Calculated properties

Q: What does r²SCAN+rVV10 give for a free-standing (-101) film of 8 cation layers cut from monoclinic (P21/c) ZrO2 (with 1 HF taken up on each face per 35 Å² cell) (remark: not checked against measurements)?
A: The surface stress component parallel to the 5.23 Å lattice vector (positive = tensile) is 0.58 N/m, the surface stress σ_s perpendicular to the 5.23 Å cell vector (negative if compressive) is 2.15 N/m and the absolute in-plane shear surface stress parallel to the 5.23 Å cell edge is 0.01 N/m.